DFT results

We ran PBE on the (001) face of rock-salt yttrium arsenide in Fm-3m (17.5 Å thin film) and found that its DOS near EF (about ±0.2 eV) is 0.095 states/eV per atom.

We ran PBEsol on the (11-20) face of Sc2CSe in R-3m (5.3 Å thin film) and found that its DOS near EF (about ±0.2 eV) is 0.409 states/eV per atom.

We ran PBEsol on fcc ruthenium and found that its DOS near EF (about ±0.2 eV) is 1.053 states/eV per atom and its average electron speed at the Fermi level is 6.968 10⁵ m/s.

We ran r²SCAN on Si2CGe in R3m and found that its DOS near EF (about ±0.2 eV) is 0.096 states/eV per atom.